First-principles data

1. Co3Y (R-3m, #166): r²SCAN + SOC magnetocrystalline anisotropy energy per unit volume -0.92 MJ/m³, E_MAE -0.13 meV per magnetic atom
2. MnMoNi14 (P4/mmm, #123): r²SCAN + SOC magnetocrystalline anisotropy energy per unit volume 0.46 MJ/m³, E_MAE 0.039 meV per magnetic atom, anisotropy field 1.5 T, magnetic hardness parameter 1.00, upper bound on (BH)_max 116 kJ/m³
3. Sr2Fe2O5 (Fmmm): r²SCAN + SOC magnetocrystalline anisotropy energy per unit volume 0.079 MJ/m³, E_MAE 0.030 meV per magnetic atom
4. NiPt3 (Pmmn, #59): r²SCAN + SOC magnetocrystalline anisotropy energy per unit volume 5.21 MJ/m³, E_MAE 1.9 meV per magnetic atom, anisotropy field 35 T, magnetic hardness parameter 6.80, upper bound on (BH)_max 28 kJ/m³
5. gadolinium scandium oxide (R-3c, #167): r²SCAN + SOC magnetocrystalline anisotropy energy per unit volume 0.21 MJ/m³, E_MAE 0.082 meV per magnetic atom
6. FeCoAlB2 (Amm2): r²SCAN + SOC magnetocrystalline anisotropy energy per unit volume 0.45 MJ/m³, E_MAE 0.063 meV per magnetic atom, anisotropy field 2.0 T, magnetic hardness parameter 1.32, upper bound on (BH)_max 64 kJ/m³
7. MnPV (Pnma, #62): r²SCAN + SOC magnetocrystalline anisotropy energy per unit volume 0.030 MJ/m³, E_MAE 0.0067 meV per magnetic atom
8. CsBa2Cr2F11 (I4/mmm): r²SCAN + SOC magnetocrystalline anisotropy energy per unit volume -0.028 MJ/m³, E_MAE -0.024 meV per magnetic atom